First-principles data

Formula; Case; Theory; Remark; Result
C15 CaNi2; -; DFT-PBE; -; density of states within about 0.2 eV of the Fermi level 0.929 states/eV per atom
low quartz (silica); under an applied pressure of 5 GPa; DFT (r2SCAN); doubtful: it includes the strain energy of another functional's geometry; enthalpy relative to the P6222 structure -51.06 meV/atom